Ba2Ru3Ge3 (space group P63/mcm) by r2SCAN+rVV10 -> E_f 0.05 eV/atom
CuAcAs2(103) slab (space group I4/mmm) by r2SCAN+rVV10 -> WF 3.40 eV
ZrP2Se6 (space group R3) by optB86b-vdW -> E_f -0.46 eV/atom
Ag24Li8Po5 (space group P-3) by r2SCAN -> crystal density 7.80 g/cc, cohesive energy (E_coh) 2.79 eV/atom, D(EF) 0.16 per eV per atom
RuMg4O5 (space group C2/m) by r2SCAN -> B0 182 GPa
Ir5Ge3(01-12) slab (space group R-3m) by r2SCAN -> γ_surf 1.75 J/m^2
CuZnGeO4 (space group Imma) by HSE06 (remark: the magnetic order is undecided) -> site magnetic moment (max.) 0.75 Bohr magnetons, magnetization 0.16 T, magnetic energy difference ΔE = E_other − EFM (lowest-energy other order) -1 meV per magnetic atom
Mn4CoGeB2 (space group I4/mcm) by revTPSS -> site magnetic moment (max.) 2.22 Bohr magnetons, magnetization 1.49 T, modulus of the electron spin polarization P(EF) 22 %, magnetic energy difference ΔE = E_other − EFM (lowest-energy other order) 42 meV per magnetic atom